DFT results

rhombohedral Bi (R-3m), +1.5% uniaxial strain along [1-100] by PET-OMat-S (machine-learned potential) => total energy per atom referenced to zero strain 1.233 meV atom⁻¹, stress along the uniaxial loading direction (positive for tension) 0.665 GPa
ordered Mg0.75Cd0.25S (#215), [001] axis strained by -2.25%, remaining dimensions unchanged by LDA => total energy per atom referenced to zero strain 2.758 meV atom⁻¹, stress along the uniaxial loading direction (positive for tension) -1.729 GPa
SnLa2BaO6 (#146), [0001] axis strained by +3%, remaining dimensions unchanged by r2SCAN+SOC => total energy per atom referenced to zero strain 4.646 meV atom⁻¹, stress along the uniaxial loading direction (positive for tension) 2.909 GPa
HfCu2Rb2S4 (#21), [001] axis strained by +3%, remaining dimensions unchanged by r²SCAN => total energy per atom referenced to zero strain 4.933 meV atom⁻¹, stress along the uniaxial loading direction (positive for tension) 2.105 GPa
Bi2SrO6 (#162), +3% (10-10) biaxial strain by r²SCAN => total energy per atom referenced to zero strain 10.67 meV atom⁻¹, average in-plane stress (tensile positive) 3.462 GPa
titanium orthosilicate (#82), +1% (001) biaxial strain by SevenNet-0 (machine-learned potential) => total energy per atom referenced to zero strain 1.050 meV atom⁻¹, average in-plane stress (tensile positive) 0.806 GPa
ordered In0.25Al0.75P0.75Sb0.25 (#25), +3% biaxial strain parallel to (001), zero out-of-plane strain by r²SCAN => total energy per atom referenced to zero strain 21.11 meV atom⁻¹, average in-plane stress (tensile positive) 4.448 GPa
AuLaO2 (#166), +1.5% (0001) biaxial strain by LDA => total energy per atom referenced to zero strain 3.867 meV atom⁻¹, average in-plane stress (tensile positive) 2.405 GPa
AlBN2 (#115), -3% uniaxial deformation along [100] by rVV10 => total energy per atom referenced to zero strain 12.90 meV atom⁻¹, stress along the uniaxial loading direction (positive for tension) -16.78 GPa
GaAl4P5 (I-4), +0.5% biaxial strain in the (110) plane by PBEsol => total energy per atom referenced to zero strain 0.487 meV atom⁻¹, average in-plane stress (tensile positive) 0.762 GPa
NaLuS2 (R-3m), +3% biaxial strain in the (0001) plane by PBEsol => total energy per atom referenced to zero strain 14.41 meV atom⁻¹, average in-plane stress (tensile positive) 3.506 GPa
ordered Al0.5Ga0.5SbO4 (#3), +1% (001) biaxial strain by PBEsol => total energy per atom referenced to zero strain 2.287 meV atom⁻¹, average in-plane stress (tensile positive) 3.476 GPa
Sn2CdPb2S5 (#166), +0.75% (0001) biaxial strain by WC => total energy per atom referenced to zero strain 0.815 meV atom⁻¹, average in-plane stress (tensile positive) 0.703 GPa
ordered In0.5Ga0.5S0.75Se0.25 (#160), +2% (0001) biaxial strain by r2SCAN+D3(BJ) => total energy per atom referenced to zero strain 6.593 meV atom⁻¹, average in-plane stress (tensile positive) 2.066 GPa
B3N2P (Imm2), +3.6% biaxial strain in the (100) plane, other dimensions held by GFN1-xTB (tight binding) => total energy per atom referenced to zero strain 42.95 meV atom⁻¹, average in-plane stress (tensile positive) 22.69 GPa
Li6YLuAs4 (C2/m), +3% biaxial strain in the (100) plane by r²SCAN => total energy per atom referenced to zero strain 13.90 meV atom⁻¹, average in-plane stress (tensile positive) 4.105 GPa
zirconia (#137), applied [100]–[001] shear of +4.5% by SCAN => total energy per atom referenced to zero strain 2.285 meV atom⁻¹, stress in shear 1.332 GPa
ordered In0.25Al0.75Sb (#25), -0.8% uniaxial deformation along [100] by PBEsol+D3 => total energy per atom referenced to zero strain 0.441 meV atom⁻¹, stress along the uniaxial loading direction (positive for tension) -0.602 GPa
PtLaSbO6 (#149), -1.6% (0001) biaxial strain by LDA => total energy per atom referenced to zero strain 5.648 meV atom⁻¹, average in-plane stress (tensile positive) -4.132 GPa
chalcopyrite zinc silicon phosphide, -2% uniaxial deformation along [110] by PET-OMat-S (machine-learned potential) => total energy per atom referenced to zero strain 3.684 meV atom⁻¹, stress along the uniaxial loading direction (positive for tension) -3.035 GPa
beta-arsenic telluride (#166), -0.8% (0001) biaxial strain by BEEF-vdW => total energy per atom referenced to zero strain 0.924 meV atom⁻¹, average in-plane stress (tensile positive) -0.622 GPa
TiLi2N2 (#164), [1-100] axis strained by +2.4%, remaining dimensions unchanged by PBEsol => total energy per atom referenced to zero strain 5.380 meV atom⁻¹, stress along the uniaxial loading direction (positive for tension) 8.588 GPa
Sn5Mg (#189), [0001] axis strained by +2.25%, remaining dimensions unchanged by r²SCAN (remark: doubtful) => total energy per atom referenced to zero strain 3.285 meV atom⁻¹
L12 Co3Ta, +1.6% (111) biaxial strain by EAM (force field) => total energy per atom referenced to zero strain 7.672 meV atom⁻¹, average in-plane stress (tensile positive) 6.043 GPa
magnesium boron nitride (#123), -1% (001) biaxial strain by LDA => total energy per atom referenced to zero strain 2.072 meV atom⁻¹, average in-plane stress (tensile positive) -3.205 GPa
BaSr2Tl3S3Cl3 (Cm), +2% biaxial strain in the (001) plane, other dimensions held by PBEsol => total energy per atom referenced to zero strain 4.353 meV atom⁻¹, average in-plane stress (tensile positive) 1.081 GPa
thallium cobalt trichloride (#194), -2.4% biaxial strain parallel to (10-10), zero out-of-plane strain by PET-OMat-S (machine-learned potential) => total energy per atom referenced to zero strain 4.852 meV atom⁻¹, average in-plane stress (tensile positive) -1.384 GPa
ordered Mg0.25Cd0.5Zn0.25O (#160), applied [0001]–[11-20] shear of +5.4% by PBEsol => total energy per atom referenced to zero strain 1.900 meV atom⁻¹, stress in shear 0.822 GPa
Sn3AgAu4 (#25), -1% uniaxial deformation along [001] by PET-OMat-S (machine-learned potential) => total energy per atom referenced to zero strain 0.170 meV atom⁻¹, stress along the uniaxial loading direction (positive for tension) -0.229 GPa
ordered AlAs0.8Sb0.2 (#82), -0.8% uniaxial deformation along [001] by PBEsol => total energy per atom referenced to zero strain 0.328 meV atom⁻¹, stress along the uniaxial loading direction (positive for tension) -0.524 GPa
B1 indium monoselenide, +2% uniaxial deformation along [001] by PET-OMAD-S (machine-learned potential) => total energy per atom referenced to zero strain 1.777 meV atom⁻¹, stress along the uniaxial loading direction (positive for tension) 1.117 GPa
tetragonal platinum(II) sulfide, -1.5% (100) biaxial strain by MS-PBEl => total energy per atom referenced to zero strain 8.553 meV atom⁻¹, average in-plane stress (tensile positive) -4.956 GPa